First-principles data

[transition-state theory on optB88-vdW//r2SCAN+rVV10] a-HfO₂ with an OH site density of 6.7 sites/nm², reaction [C6H6O3P]* + HfCl4 → Cl* + [C6H6O3P]HfCl3* at a full inhibitor layer of phenylphosphonic acid (bound by PhPO3H2 + OH* → PC6H5O3* + H* + H2O; 3.3 per nm²), 1.19 nm² surface unit cell, gas-phase pressure of 10 Pa (remark: not checked against measurements; from a constrained structure, not a true saddle; one patch of a glass that a learned potential made; the top may be a constrained point on the way into the layer; the top of the way in, as none of the reaction's own was located; with estimated vibrations): Arrhenius activation energy of the reaction from the adsorbed state at 250 °C = 0.62 eV, log k (base 10, k in s⁻¹) for the surface reaction from the adsorbed state at 250 °C = 7.5, log10 of the forward rate per site in s⁻¹ at 250 °C, ignoring the reverse reaction = 3.8